{"formula": "L12 MnNi3", "sg": "Pm-3m", "case": "Mo substituting for Mn, 1 in 8", "xc": "DFT (PBEsol)", "density of states within about 0.4 eV of the Fermi energy [states/eV per atom]": 1.049, "spin polarization around the Fermi energy [%]": 18.29, "total magnetic moment per cell [Bohr magnetons]": 31.34, "largest local magnetic moment (spin contribution) [Bohr magnetons]": 3.174}
{"formula": "rutile chromium dioxide", "case": "(100) facet, 11.0 Å thick", "xc": "MS2", "calculated band gap Eg [eV]": 0.0}
{"formula": "monoclinic Ba₂Ge₂As₃P", "sg": "C2", "xc": "DFT (PBEsol)", "Hill-averaged shear modulus GH [GPa]": 19.13, "polycrystalline Young's modulus (Hill) [GPa]": 50.26, "max. Γ phonon freq. (computed cell) [cm^-1]": 357.2, "E_mix (ref. BaGeP₂ and BaGeAs₂, both I-42d) [meV per atom]": 1.591, "Voigt-Reuss-Hill Poisson ratio ν_VRH": 0.314, "longitudinal wave speed cL in a polycrystal [km s⁻¹]": 3.689}
{"formula": "ZrTi3N4", "sg": "I4/mmm", "case": "(100) surface, 10.8 Å film", "xc": "EV93", "calculated band gap Eg [eV]": 0.0}
{"formula": "orthorhombic Cd₆SSe₂Te₃", "sg": "Pmm2", "case": "Cl_Se, sublattice concentration 1/4", "xc": "PET-OMat-S (machine-learned potential)", "ΔE_sub [eV]": -0.2}
{"formula": "geikielite (magnesium titanate)", "sg": "R-3", "case": "Cd_Ti, with 25% cadmium", "experiment": "undoped MgTiO3 (R-3): band gap 3.7 eV (298 K)", "xc": "PBEsol0", "calculated largest energy gap near the Fermi level [eV]": 3.170, "calculated gap between the highest occupied and lowest unoccupied levels [eV]": 2.153, "total magnetic moment per cell [Bohr magnetons]": 2, "largest local magnetic moment (spin contribution) [Bohr magnetons]": 0.530}
{"formula": "hexagonal Sc₂Co₃Al", "sg": "P6₃/mmc", "case": "(10-10) facet, 8.7 Å thick", "xc": "DFT (PBEsol)", "remark": "doubtful: the cells may be in different spin or electronic states, so their differences needn't come from the stated change", "density of states within about 0.2 eV of the Fermi energy [states/eV per atom]": 1.215, "spin polarization around the Fermi energy [%]": -17.42}
{"formula": "cubic In₂Ge", "sg": "Fm-3m", "case": "(110) facet, 11.9 Å thick", "xc": "PET-OMAD-S (machine-learned potential)", "surface formation energy [J/m2]": 0.4}
{"formula": "monoclinic Cs₂AcLaS₄", "sg": "P2/m", "xc": "r2SCAN meta-GGA", "calculated largest energy gap near the Fermi level [eV]": 2.924, "calculated gap between the highest occupied and lowest unoccupied levels [eV]": 2.924}
{"formula": "Sc8CN3S3", "sg": "R-3m", "case": "neutral N interstitial, 30-atom cell, from the pure elements", "xc": "r2SCAN meta-GGA", "formation energy E_f [eV]": -3.2}
{"formula": "monoclinic HfTiSSe₃", "sg": "C2/m", "case": "free-standing 2D crystal, 1 layer thick", "xc": "rVV10", "cleavage energy [J/m2]": 0.4}
{"formula": "cubic ZrPtPd₄", "sg": "F-43m", "xc": "SevenNet-l3i5 (machine-learned potential)", "formation enthalpy [eV/atom]": -0.4}
{"formula": "Rh4NiIn5", "sg": "P4/mmm", "case": "(110) surface, 4.4 Å film", "xc": "r2SCAN meta-GGA", "vacuum work function [eV]": 4.5}
{"formula": "orthorhombic zinc gallate", "sg": "Imma", "case": "Mg_Zn, sublattice concentration 1/4", "xc": "DFT (PBEsol)", "calculated largest energy gap near the Fermi level [eV]": 1.463, "calculated gap between the highest occupied and lowest unoccupied levels [eV]": 1.463}
{"formula": "Rh4InSn6", "sg": "I-42m", "xc": "vdW-DF2", "remark": "doubtful: it includes the strain energy of another functional's geometry", "formation enthalpy [eV/atom]": -0.1}
{"formula": "triclinic RbK₃Sn₂I₁₂", "sg": "P1", "xc": "PBEsol+D3(BJ)", "me* [m₀]": 0.56}
{"formula": "cubic cesium hexabromotungstate(IV)", "sg": "Fm-3m", "case": "(111) facet, 12.2 Å thick", "xc": "mBEEF", "calculated band gap Eg [eV]": 0.0}
{"formula": "Ag2Zn4AlGaO8", "sg": "Amm2", "xc": "PBEsol+D3(BJ)", "remark": "doubtful: the gap is so narrow that the bands may be crossed or inverted", "calculated band gap Eg [eV]": 0.1}
{"formula": "monoclinic Zr₃SOSe₃Te", "sg": "Cm", "xc": "r2SCAN+D3(BJ)", "mean atomic volume [Å3/atom]": 25}
{"formula": "triclinic PtTeCl₂", "sg": "P-1", "case": "free-standing 2D crystal, 2-layer-thick film", "xc": "HSE06 hybrid DFT", "ionization potential (IP) [eV]": 7.5}
{"formula": "monoclinic SrP₄", "sg": "P2₁/c", "case": "neutral Vac_P (4-fold site), calculated in a cell of 30 atoms", "xc": "DFT (PBEsol)", "remark": "doubtful: the moment doesn't fit the electron count, so bands are partly filled on this k-mesh", "total magnetic moment per cell [Bohr magnetons]": 0.555, "largest local magnetic moment (spin contribution) [Bohr magnetons]": 0.098}
{"formula": "NaTiS2", "case": "(11-20) film, about 10 Å thick, with Ag for the outermost Na", "xc": "DFT-LDA", "vacuum work function [eV]": 4.8}
{"formula": "hexagonal bismuth selenobromide", "sg": "P6₃mc", "case": "free-standing 2D crystal, 4-layer-thick film", "xc": "HSE12", "remark": "doubtful", "electron affinity (EA) [eV]": 5.8}
{"formula": "tetragonal Mn₄RhCo₃", "sg": "I4/mmm", "xc": "r2SCAN meta-GGA", "density of states within about 0.2 eV of the Fermi energy [states/eV per atom]": 0.721, "spin polarization around the Fermi energy [%]": 70.36, "largest local magnetic moment (spin contribution) [Bohr magnetons]": 3.246}
{"formula": "CuBC4N4", "sg": "P-43m", "case": "Br substituting for Cu, 1 in 4", "xc": "r2SCAN+SOC", "ΔE_sub [eV]": 3.2}
{"formula": "Cs4Au2AsSb", "sg": "Amm2", "case": "Se substituting for Sb, 1 in 4", "xc": "r2SCAN meta-GGA", "lattice parameter along the a axis [Å]": 6.891, "cell parameter along the b axis [Å]": 11.32, "c [Å]": 7.954, "⟨d⟩ from the doped site to its 2 NNs [Å]": 2.661, "per-atom volume change ΔV/V0 [%]": -2.457}
{"formula": "orthorhombic CdHgTe₂", "sg": "Pnma", "case": "(001) facet, 12.0 Å thick", "xc": "WC", "remark": "doubtful: it includes the strain energy of another functional's geometry", "surface formation energy [J/m2]": 0.3}
{"formula": "rhombohedral BaIrNiCu", "sg": "R3m", "xc": "MACE-MPA-0 (machine-learned potential)", "mean atomic volume [Å3/atom]": 22}
{"formula": "monoclinic KAgCl₃", "sg": "C2/c", "case": "neutral Vac_Cl (2-fold site), calculated in a cell of 30 atoms", "xc": "DFT (PBEsol)", "largest local magnetic moment (spin contribution) [Bohr magnetons]": 0.219}
{"formula": "tetragonal MoCo₃Si₅", "sg": "I-4m2", "case": "neutral Mo_Si (site 3 of 3), 36 atoms per supercell, pure elements as reference", "xc": "DFT (PBEsol)", "formation energy E_f [eV]": 1.5}
{"formula": "La2Rh4GaSn3", "sg": "P-4m2", "xc": "HSE06 hybrid DFT", "density of states within about 0.4 eV of the Fermi energy [states/eV per atom]": 0.539}
{"formula": "tetragonal ZrNbGa", "sg": "P4/nmm", "xc": "PBEsol+DMFT", "largest lasting magnetic moment of any d shell in the paramagnetic regime [Bohr magnetons]": 0.127, "maximum instantaneous local moment of a d shell [Bohr magnetons]": 1.738}